First-principles data

compound; case; theory; remark; infrared intensity (per cell, field normal to the surface) [km/mol]
Q³ α-cristobalite SiO₂(101) surface (4.9 SiOH nm⁻²); band of the O-H stretch of OH bonded to Si (one mode per cell) at the reacting site after the step O-HfI3* + H2S → O-HfI2(SH)* + HI (earlier: HfI4 binds at O-H and loses I as HI), slab model with a cell area of 1.6 nm²; rev-vdW-DF2; "not checked against measurements; the product may have lower forms"; 2.3